Crystal & Space group & Case & Method & Remark & Result \\
\hline
In4GaSb5 & I-4m2 & (100) surface, 7.0 Å film & optB88-vdW & doubtful: it includes the strain energy of another functional's geometry & surface energy σ 0.51 J/m² \\
AgCuIn4 & I422 & (100) surface, 10.2 Å film & PBE+D3(BJ) & - & vacuum work function 3.91 eV \\
ZrTiSe₃Te & Pm, no. 6 & ultrathin sheet, 3 layers thick & r2SCAN+D3(BJ) & - & cleavage energy 0.39 J/m² \\
face-centered cubic iridium & - & (001) facet, 3.8 Å thick film & DFT-PBEsol & - & average nearest-neighbour interatomic distance 2.576 Å; slab thickness between the outermost nuclei 1.723 Å; minimum nearest-neighbour distance 2.576 Å \\
LaMnSi₂ & Cmcm, no. 63 & (001) facet, 8.0 Å thick film & r2SCAN+rVV10 & doubtful: it includes the strain energy of another functional's geometry & surface energy σ 1.50 J/m² \\
RbNaO₆ & I222, no. 23 & - & SevenNet-l3i5 (machine-learned potential) & - & highest Gamma-point phonon wavenumber of the calculated cell 1022 cm^-1; E_mix (ref. NaO₃ and RbO₃, both I4/mcm) 12.03 meV per atom \\
millerite (NiS) & R3m & (11-20) surface, 18.8 Å film & DFT-PBEsol & - & vacuum work function 5.25 eV \\
tetragonal ZrOS & P4/nmm & Lu substituting for Zr, 1 in 8 & PET-MAD-S 1.6 (machine-learned potential) & - & substitutional energy 0.10 eV \\
TiNiGeSi & Pmn2₁, no. 31 & - & MACE-MPA-0 (machine-learned potential) & - & V/N 13.7 A^3/atom \\
SnGeBi₄Te₈ & Cm, no. 8 & - & PET-OMAD-S+D3(BJ) (machine-learned potential) & - & isotropic shear modulus μ (Hill approximation) 21.31 GPa; Young's modulus E in the Hill approximation 54.95 GPa; VRH Poisson's ratio 0.289 \\
Sc₂InAl₂N₅ & C2/m, no. 12 & - & DFT-PBE & - & lowest zone-center optical phonon frequency (negative if imaginary) 134.2 cm^-1 \\
RbKRhF₆ & F4̄3m, no. 216 & - & DFT-PBEsol & - & unit cell dimension a 8.392 Å \\
PdPb₂ & I4/mcm, no. 140 & Au_Pd center, 1/8 substitution & DFT-PBE & - & substitutional energy 0.37 eV \\
niobium monoarsenide & I4₁md, no. 109 & (110) facet, 8.5 Å thick film & DFT (LDA) & - & surface energy σ 2.27 J/m² \\
TaWCo₆ & P6̄m2, no. 187 & Ni_Co center (site 2 of 2), 16.7% Ni doping, +0.75% biaxial strain in the (0001) plane & DFT (LDA) & - & unit cell dimension a 5.070 Å; unit-cell parameter c 4.027 Å; average bond length at the dopant site (12 nearest neighbors) 2.507 Å; ΔV_atom/V_atom 0.279 % \\
PdTeSe & P3m1, no. 156 & (112̄0) facet, 5.9 Å thick film & DFT-PBEsol & - & vacuum work function 4.97 eV \\
rock-salt aluminium nitride & - & (110) facet, 4.3 Å thick film & LAK & doubtful: it includes the strain energy of another functional's geometry & surface energy σ 3.77 J/m² \\
yttrium orthoniobate & P2₁, no. 4 & - & DFT-PBEsol & - & mean interatomic distance between niobium and its 7 nearest neighbouring atoms 2.062 Å \\
HfZrTiN3 & Imm2 & - & SevenNet-0 (machine-learned potential) & without LO-TO splitting & maximum zone-center phonon frequency (no LO-TO splitting) 482 cm^-1 \\
IrWO5 & Amm2 & - & DFT-r2SCAN & - & unit cell dimension a 3.760 Å; b 3.922 Å; unit-cell parameter c 12.34 Å \\
Li₂ZnVO₄ & P6̄m2, no. 187 & neutral Va_V center, 32-atom simulation cell & LDA+U & doubtful & mean density of states in a window of roughly ±0.4 eV centred on EF 0.325 states/eV per atom \\
tetragonal rutile tin(IV) oxide & - & (001) facet, 4.8 Å thick film & revPBE & doubtful: it includes the strain energy of another functional's geometry & surface energy σ 1.74 J/m² \\
ScGaO₃ & Pnma, no. 62 & (001) facet, 10.0 Å thick film & MACE-MPA-0 (machine-learned potential) & - & surface energy σ 1.43 J/m² \\
Ga₃AlN₃As & P3m1, no. 156 & neutral Vac_N center (site 3 of 6), 48-atom simulation cell & DFT-PBEsol & - & mean density of states in a window of roughly ±0.4 eV centred on EF 0.178 states/eV per atom \\
MgCd₅O₆ & P31m, no. 157 & - & HSE06@PBE & - & calculated band gap Eg 1.50 eV \\
InGa3N4 & Cm & - & PET-OMAD-S+D3(BJ) (machine-learned potential) & - & formation enthalpy -0.48 eV atom⁻¹ \\
TaNbAsP & Imm2, no. 44 & - & DFT-PBE & - & unit cell dimension a 3.391 Å; b 3.415 Å; unit-cell parameter c 11.61 Å; D_calc 9.381 g/cm³; average nearest-neighbour interatomic distance 2.564 Å; minimum nearest-neighbour distance 2.535 Å \\
LaRhSi₃ & I4mm, no. 107 & (100) facet, 6.4 Å thick film & DFT-r2SCAN & - & surface energy σ 1.22 J/m² \\
ε-indium(II) selenide & - & ultrathin sheet, 1-layer-thick film & MACE-MPA-0+D3(BJ) (machine-learned potential) & - & formation enthalpy -0.44 eV atom⁻¹ \\
Cs₂SnPbCl₃Br₃ & Pm, no. 6 & - & PW91 & - & directionally averaged hole effective mass (harmonic mean) 0.209 m_e; E_mix (ref. Cs₂Pb₂Cl₃Br₃ and Cs₂Sn₂Cl₃Br₃, both Amm2) 0.617 meV per atom \\
YSc4Al2N7 & Cm & - & DFT-PBEsol & - & D_calc 4.557 g/cm³; average nearest-neighbour interatomic distance 2.125 Å; unit cell dimension a 13.81 Å; b 3.130 Å; unit-cell parameter c 7.675 Å; conventional unit cell angle β 112.4 deg \\
B2 CoAl & Pm-3m & neutral Co vacancy, 32-atom cell, Al-rich & DFT-PBEsol & - & energy of formation 0.13 eV \\